With r²SCAN + T-matrix and Boltzmann transport, we obtain for Ce substituting for Ga (Ce_Ga) in gallium nitride (GaN) (charge state +1, free-carrier scattering neglected, defect concentration 1 × 10²⁰ cm⁻³, directionally averaged) (remark: this method missed its lab check on dopants that give free carriers; the defect's scattering is probably a little low) a κL (300 K, boundary MFP 20 nm) of 16.3 W/m·K, a κL (300 K, boundary MFP 100 nm) of 34.7 W/m·K and a κL (300 K, boundary MFP 1000 nm) of 57.1 W/m·K. Calculations on vacancy-mediated migration of Ta in purple plague (AuAl2) (Fm-3m, #225) (substituting for Al, as a complex with a vacant Al site) with r2SCAN meta-GGA (remark: not checked against measurements) yield an impurity–vacancy binding energy (positive if attractive) of 0.33 eV. Calculations on the reaction Si* + GeCl4(g) → [1 Ge in Si's place]* + SiCl4(g) at a top Si atom (originally bonded to 4 O) on amorphous SiO2 with 1.4 free OH per nm² (1.45 nm² cell) with r²SCAN+rVV10 (remark: not checked against measurements; one patch of a glass that a learned potential made; the site is in a strained three-membered ring; the surface is metastable, as it has a lower form) yield a calculated reaction energy of the conversion reaction of 1.69 eV. With transition-state theory on HSE06-D3(BJ)//r²SCAN+rVV10 with a ωB97M-V cluster correction, we obtain for the reaction H(g) + NH2* → NH* + H2(g) (abstraction by a radical) at a surface C atom on otherwise H-covered diamond(111) (a neighbouring C bears H, 0.88 nm² cell) (remark: r2SCAN+rVV10 missed its lab check on barriers) a lg(r/s⁻¹) per free surface site, gas → TS, 1 Torr, 700 °C of 2.6, a lg(r/s⁻¹) per free surface site, gas → TS, 1 Torr, 900 °C of 3.0 and a lg(r/s⁻¹) per free surface site, gas → TS, 1 Torr, 1100 °C of 3.3. With LAK on r²SCAN geometries, we obtain for a Ga atom (with a share of the trapped electrons; neighbours O at 1.85, 1.86 and 1.93 Å; nearest metal Ga at 2.37 Å; 2.02 Å from the defect) at an O vacancy (charge 0; the missing O was bonded to 2 Ga and 1 Zn; nearest metals Ga at 1.0 Å, Ga at 2.0 Å, Zn at 2.4 Å, Zn at 3.1 Å and Zn at 3.6 Å) in amorphous In-Ga-Zn-O (In:Ga:Zn = 1:3:6) (remark: such values missed their lab check; a learned potential made the glass) a ⁷¹Ga quadrupole coupling C_Q (eQV_zz/h) of -22.7 MHz and an electric field gradient asymmetry parameter of 0.81. Calculations on gaseous SiI(OMe)3 (name: iodotrimethoxysilane) with G0W0@ωB97X-D3(BJ)//ωB97X-D3(BJ) yield a BE of occupied level 1 (levels counted from the highest, degeneracies grouped) of 9.8 eV, a BE of occupied level 2 (levels counted from the highest, degeneracies grouped) of 10.8 eV, a BE of occupied level 3 (levels counted from the highest, degeneracies grouped) of 11.5 eV, a BE of occupied level 4 (levels counted from the highest, degeneracies grouped) of 11.9 eV, a BE of occupied level 5 (levels counted from the highest, degeneracies grouped) of 12.2 eV and a BE of occupied level 6 (levels counted from the highest, degeneracies grouped) of 13.4 eV. With r²SCAN-D4/SMD//B3LYP-D4, we obtain for the aqueous cleavage of the Si-N bond of Si(CH3)3-NHSiH3 (a cluster model of SiCN) by H2F3⁻ (3 further explicit waters, etchant at 1 mol/L, direct path with no adduct) (remark: this method missed its lab check; ωB97M-V's Si-N barriers are far below those from measured etch rates) a Δ‡G at 25 °C (greatest increase from the reactants or any preceding local minimum) of 54.2 kJ/mol and a log10 of the reaction rate per bond in 1/s from the Eyring equation at 25 °C with 1 M etchant of 3.3. Calculations on an O atom (bonded to C, and to Si of the surface; accepting an H bond from O) of intact adsorbed acetylacetone (enol) on clean Si(111)-(2×2) adatom–rest-atom surface (adsorption density 0.65 nm⁻²) with HSE06 ΔSCF on r²SCAN+rVV10 geometries (remark: the real surface's full reconstruction is left out; at best metastable, as a reacted form is lower) yield an O 1s core ionization energy (relative to the vacuum level of the surface with no adsorbate, calibrated using one experimental peak) of 536.65 eV.